Computed values

crystal & space group & system & functional & remark & result \\
\hline
tetragonal CaPtPdAl$_{2}$ & No. 129 & - & GGA-PBEsol & - & D(E) averaged from about 0.4 eV below to about 0.4 eV above E$_{F}$ 0.494 states/eV per atom \\
orthorhombic W$_{2}$Mo$_{2}$RuRhCo$_{10}$ & No. 44 & - & vdW-DF2 & doubtful: it includes the strain energy of another functional's geometry & ΔE$_{f}$ 0.04 eV/atom \\
Pt3In7 & Im-3m & Bi substituting for In (4-fold site), 1 in 28 & r2SCAN meta-GGA & - & ΔE$_{sub}$ 1.00 eV \\
orthorhombic Ag$_{5}$In$_{3}$ & No. 65 & Au incorporated on the Ag sublattice (Au$_{\mathrm{Ag}}$) (site 1 of 3), substitution level 1/20 & HSE06 hybrid DFT & - & D(E) averaged from about 0.4 eV below to about 0.4 eV above E$_{F}$ 0.274 states/eV per atom \\